SrPdNiSb2 in #129 | DFT-LDA (remark: doubtful: it includes the strain energy of another functional's geometry) | energy of formation -0.63 eV per atom